Q: What does r2SCAN+rVV10 give for Cu adatom on free-standing 1H-MoS2 monolayer with a θ = 21.8° 5-7 tilt GB featuring S-S bonds (remark: not checked against measurements; leaving the opening costs more)?
A: The penetration barrier through the sheet from the landing site is 0.31 eV.

Task: estimate the B3LYP-D4/C-PCM result for the transition state in the aqueous cleavage of the Ge-Ge bond of Ge(GeH3)(SiH3)(OH)-GeH3 (a cluster model of SiGe) by HF (3 further explicit waters, etchant at 1 mol/L, direct path with no adduct; at this point: Ge-F forms, Ge-Ge breaks and 2 H transfers).
Answer: r(Ge–Ge_leaving) 3.795 Å, imaginary-mode frequency νi (magnitude) 605 cm-1, forming Ge–F bond distance 1.836 Å and attack angle relative to the bond to the leaving group 176 deg

Task: estimate the r2SCAN+rVV10 result for H-WSTe on WSe2 (bilayer, AbA CaC, Te-W-S bottom to top) (bottom-up stacking notation, uppercase anions, strained into a commensurate 1×1 cell) (remark: not checked against measurements).
Answer: valence band maximum at the Γ point with respect to the top-surface vacuum level -5.946 eV, layer-projected weight of the valence band maximum (VBM) on layer 1 from the bottom 2 %, layer-projected weight of the valence band maximum (VBM) on layer 2 from the bottom 98 %, K-point conduction-band minimum (CBM) measured from the upper-surface vacuum level -5.124 eV, wavefunction weight on layer 1 from the bottom at the conduction band edge Ec 100 % and wavefunction weight on layer 2 from the bottom at the conduction band edge Ec 0.00 %

Q: What does r2SCAN+rVV10 give for SrHfO3 with the perovskite structure ((110)-oriented film under 0% biaxial strain, space group P-1, pseudocubic setting with a ≤ b) (remark: not checked against measurements)?
A: The lattice parameter a is 4.071 Å, the unit cell parameter b is 4.079 Å, the unit-cell dimension c is 4.075 Å, the V per formula unit is 67.67 Å3, the average M–X–M angle between connected octahedra is 157.5 deg and the largest deviation of α, β or γ from 90° is 0.1 deg.

Task: estimate the HSE06 (relaxed in HSE06) result for N on O's site in amorphous In-Zn oxide (In:Zn = 1:3) (at an O site originally bonded to Zn at 1.96 Å, Zn at 1.96 Å, Zn at 2.00 Å, Zn at 2.05 Å, Fermi level at the conduction band minimum, against ½N2 and ½O2) (remark: a learned potential made the glass; not checked against measurements, and a related check on crystals missed; one site in one model).
Answer: defect formation energy E^f[X^q] for q = +1 5.85 eV, defect formation energy E^f[X^q] for q = 0 4.72 eV and defect formation energy E^f[X^q] for q = -1 3.90 eV

Task: estimate the HSE06 on r2SCAN geometries result for an In atom (neighbours O at 2.06, 2.09, 2.28, 2.37 and 2.39 Å; H at 1.91 Å; nearest metal Zn at 3.15 Å; 1.91 Å from the defect) at an O vacancy holding one H (charge +1; as H on metal; the missing O was bonded to 2 In and 1 Zn; nearest metals In at 2.1 Å, In at 2.1 Å, Zn at 2.7 Å, Zn at 3.6 Å and Zn at 3.6 Å) in amorphous InGaZnO4 of low density (5.53 g/cm³) (remark: such values missed their lab check, which had only other elements; a learned potential made the glass; the sign means little, as η is near 1).
Answer: quadrupole coupling constant C_Q of ¹¹⁵In -249 MHz and asymmetry parameter of the nuclear quadrupole interaction 1

Q: What does r2SCAN with HSE06 band edges give for a nitrogen substitutional in carbon (C) (Fd-3m) (remark: the host's gap may be too narrow; this method missed its lab check)?
A: The (+1/0) level relative to the valence band maximum is 3.37 eV, the (+1/0) level's depth below the conduction band minimum is 1.92 eV, the (0/−1) level relative to the valence band maximum is 4.60 eV and the (0/−1) level's depth below the conduction band minimum is 0.70 eV.
In the lab, C (diamond, Fd-3m) shows a defect level below the conduction band of 1.7 eV (for N, deep donor) and a defect level below the conduction band of 1.7 eV (for N, donor, deep level).

Task: estimate the r2SCAN ΔSCF result for an O atom (bonded to 2 Hf at 2.02 to 2.17 Å and 1 W at 2.07 Å; 2.5 Å from the defect's centre; 1.9 Å into the orthorhombic Hf0.5Zr0.5O2 from the electrode's outer plane that the polarization points away from) at interstitial O (in the electrode's outer plane that the polarization points away from) in a stack of orthorhombic Hf0.5Zr0.5O2 sandwiched between W(001) electrodes with 6.0 additional O atoms/nm² (remark: atoms' shifts narrowly missed their lab check; one small model of the interface; the stack has a lower, rebuilt form; the oxide's binding energies are probably too high).
Answer: XPS binding energy of O 1s with respect to the Fermi level, calibrated to a single experimental line 529.96 eV

Task: estimate the r2SCAN+rVV10 result for WF6 adsorbed on bare W(110) (coverage 0.88 per nm², intact) (remark: at best metastable, as a reacted form is lower in r2SCAN+rVV10).
Answer: shortest adsorbate–surface F–W distance 2.10 Å and largest W-F bond length change upon adsorption 0.216 Å

Q: What does harmonic transition-state theory on optB88-vdW//rev-vdW-DF2 give for the reaction Ir(acac)(CO)* → Ir(acac)* + CO* on Si-terminated IrSi(011) (axes b < a < c) (acac: acetylacetonate) (remark: the same calculation in rev-vdW-DF2 missed its lab check on barriers; the barrier may be far too high, as the path may not begin at the reactant's lowest pose)?
A: The log10 of the forward rate coefficient in s⁻¹ at 200 °C is -3.6, the log10 of the forward rate coefficient in s⁻¹ at 300 °C is -0.4, the log10 of the forward rate coefficient in s⁻¹ at 400 °C is 1.8 and the log10 of the backward rate constant in site⁻¹ s⁻¹ at 300 °C and unit coverages is 5.8.

Task: estimate the ωB97M-V//ωB97X-D3(BJ) result for the entrance-channel complex of the gas-phase HfCl4 + Si(OOH)(OSiH3)3 → Hf(OOSi(OSiH3)3)Cl3 + HCl reaction (singlet; second reactant: a molecular model of a hydroperoxide; surface modeled: silica) (remark: not checked against measurements).
Answer: H(298 K) − ΣH(free reactants, 298 K) -87.8 kJ mol⁻¹

Task: estimate the DFT-PBEsol result for the band of the C-C stretch of CH bonded to two C and Hf (the higher in wavenumber of 2 such; 2 modes per cell) at the reacting site after the step O-Hf(C5H5)(NMe2)2* → O-HfH(C5H5)(NMe2)* + MeN=CH2 (earlier: HfCp(NMe2)3 binds at O-H and loses NMe2 as HNMe2) on α-cristobalite SiO2(101) with 4.9 single silanols per nm² (1.6 nm² cell) (remark: the product may have lower forms).
Answer: bond length averaged over the stretching bonds 1.419 Å

Q: What does PBEsol (partly with r2SCAN force constants) + T-matrix and Boltzmann transport give for a palladium dopant on a silicon site in 4H-carborundum (P63mc) (4H polytype, hexagonal silicon site, q = -1, 3 unpaired spins, without phonon-carrier scattering, orientation-averaged) (remark: the same calculation in r2SCAN missed its lab check on dopants that give free carriers; the defect's scattering is probably a little low; leaves out scattering by the defect's spin or reorientation; from a small supercell, whose images affect the defect strongly)?
A: The kL (300 K, defect conc. 1e17 cm⁻³) is 419 W/(m K), the phonon thermal conductivity at 300 K and a defect density of 1 × 10¹⁸ cm⁻³ is 385 W/(m K), the 300 K lattice thermal conductivity at a defect density of 1E19 cm-3 is 298 W/(m K) and the phonon thermal conductivity at 300 K and a defect density of 1 × 10²⁰ cm⁻³ is 153 W/(m K).

Q: What does DFT-PBEsol give for the (11-20)-oriented 180° domain wall in AlN with the wurtzite structure (inversion domain boundary of armchair type, -2% equibiaxial strain ⊥ c) (remark: not checked against measurements)?
A: The wall energy is 326.8 mJ/m², the Ea for one-step motion of the whole domain wall, per unit area is 345.5 mJ/m² and the change in polarization across the domain wall is 287.4 μC/cm².

Task: estimate the transition-state theory on rev-vdW-DF2//r2SCAN+rVV10 (no better than guessing on published processes) result for the initial uptake of bis(ethylcyclopentadienyl)ruthenium after the inhibitor 1,2,4-triazole (100 Pa; a full layer wherever it stays) on TiN(100) (bare) vs. a-Si3N4 (NH2: 4.3 nm⁻², NH: 4.3 nm⁻²) (precursor pressure at the surface 10 Pa) (remark: this method missed its lab check on sticking probabilities; first steps on ideal surfaces, not a film's selectivity; one patch of a glass that a learned potential made; the slab has a lower form; this approach missed its lab check on selectivity; uptake on Si3N4 is rough; uptake on TiN(100) may be too low).
Answer: log10 of the uptake rate ratio, TiN(100) versus Si3N4, 150 °C -13.7, log10 of the uptake rate ratio, TiN(100) versus Si3N4, 250 °C -11.0 and log10 of the uptake rate ratio, TiN(100) versus Si3N4, 350 °C -9.1

Q: What does PBEsol on r2SCAN geometries give for the laterally shifted antiphase boundary on (110) in boron monophosphide (BP) (F-43m) (remark: not checked against measurements)?
A: The fault energy per unit area is 1773 mJ/m².

Q: What does r2SCAN on r2SCAN+rVV10 geometries give for a surface Si atom (bonded to 3 Co and 3 Si, and to C of the adsorbate; level with the adsorbate-free surface's top heavy atom) beside intact adsorbed acetylacetone (enol) on clean CoSi2(111) with the surface stacking sequence Si/Co/Si (0.91 nm⁻² coverage)?
A: The initial-state Bader charge of Si (no core hole) is 0.76 e and the Bader charge on core-ionised Si, counting the hole's positive charge is -0.20 e.

Q: What does LAK on r2SCAN geometries give for an In atom (bonded to 5 O; 3.88 Å from the defect) at an O vacancy (charge +2; the missing O was bonded to 1 In and 2 Ga; nearest metals Ga at 1.8 Å, Ga at 2.2 Å, In at 2.7 Å, Ga at 3.5 Å and Ga at 3.5 Å) in amorphous In-Ga oxide (In:Ga = 1:2) (remark: such values missed their lab check, which had only other elements; a learned potential made the glass; includes a lasting rearrangement of the glass)?
A: The quadrupole coupling constant C_Q of ¹¹⁵In is -214 MHz.

Task: estimate the r2SCAN-D4//ωB97X-D3(BJ) result for the gas-phase ion-pair formation e⁻ + W(tBu)Cl5 → W(tBu)Cl4⁺ + Cl⁻ + e⁻ (remark: not checked against measurements; a ground state's spin is unsure).
Answer: minimum energy thermochemically required for the reaction at 0 K 6.20 eV

Task: estimate the harmonic transition-state theory on rev-vdW-DF2 result for the reaction Mo((CH3)3CN)2* → Mo(CH3C(CH2)(CH3)N)((CH3)3CN)* + H* on Mo/N-terminated β-Mo2N(001) (remark: this method missed its lab check on barriers; the program warned about an electronic state).
Answer: log10 of the forward rate coefficient in s⁻¹ at 200 °C 5.1, log10 of the forward rate coefficient in s⁻¹ at 300 °C 6.4, log10 of the forward rate coefficient in s⁻¹ at 400 °C 7.4 and log10 of the backward rate constant in site⁻¹ s⁻¹ at 300 °C and unit coverages 5.3

Q: What does r2SCAN on r2SCAN+rVV10 geometries give for a Ti atom (bonded to 4 O, and to 2 Si of the surface) of intact adsorbed Ti(OMe)4 on bare Si(100), with buckled dimers (p(2×2)) (coverage 0.85 per nm²)?
A: The initial-state Bader charge of Ti (no core hole) is 2.11 e.

Task: estimate the PBE0-D3(BJ)//ωB97X-D3(BJ) result for the gas-phase ion-pair formation e⁻ + EtCHO → CH3CHCHO⁺ + H⁻ + e⁻ (parent molecule: propanal) (remark: not checked against measurements).
Answer: minimum energy thermochemically required for the reaction at 0 K 11.83 eV

Task: estimate the DFT (LDA) result for rutile TiO2 ((101) film strained 50% of the way to the lattice of MoO2, space group P1, the ideal rutile cell's axes) (remark: not checked against measurements; its symmetry isn't settled).
Answer: lattice parameter a 4.564 Å, unit cell parameter b 4.683 Å, unit-cell dimension c 2.904 Å, V per formula unit 31.02 Å3 and largest deviation of α, β or γ from 90° 1.6 deg

Q: What does ωB97X-D3(BJ) give for gaseous GeH(OH)3⁻ (doublet, anion of: trihydroxygermane) (remark: the ion is at best metastable)?
A: The lowest Hirshfeld fragment spin population of a hydroxo (OH) ligand is 0.03 and the max. Hirshfeld spin on one OH ligand is 0.19.